First-principles data

SrCu2Se2 in No. 164, (11-20) surface plane, 10.3 Å thick by WC (remark: doubtful: it includes the strain energy of another functional's geometry) -> γ_surf 0.45 J/m2
Ti2CoNiSi2 in Pmc21, (010) surface, 20.7 Å film by PBEsol -> D(E) averaged from about 0.2 eV below to about 0.2 eV above E_F 0.825 states/eV per atom
SrTa4O11 in No. 182, iridium replacing tantalum (IrTa) (site 2 of 2), sublattice concentration 1/8 by r2SCAN -> substitution energy 8.75 eV
Mg2RuIn in No. 194, lead replacing indium (PbIn), sublattice concentration 1/8 by PBEsol -> substitution energy 0.39 eV
NaHgF3 in No. 161, (11-20) surface plane, 11.7 Å thick by MS0 (remark: doubtful: it includes the strain energy of another functional's geometry) -> γ_surf 0.31 J/m2
Mg3RuZn8 in No. 156, neutral missing zinc atom (VZn) (site 1 of 4), simulation box of 36 atoms by r2SCAN -> maximum host-atom displacement 0.092 Å
RaSrCdSb2 in No. 36, arsenic replacing antimony (AsSb) (8-fold site), sublattice concentration 1/12 by HSE06 -> calculated largest eigenvalue gap in the neighborhood of the Fermi level 1.001 eV, calculated HOMO-LUMO gap 1.001 eV
ScZr3In3 in No. 176, (0001) surface plane, 9.8 Å thick by r2SCAN+rVV10 -> E_vac − E_F 4.08 eV